Simulation summary

Q: What does r²SCAN give for Al4PAs2Sb (I-4, #82)?
A: The formation enthalpy is -0.54 eV per atom.

Q: What does r2SCAN-L give for MgCdZnTe3 (R3m, #160)?
A: The direction-averaged hole mass mh (harmonic mean) is 0.325 m_0.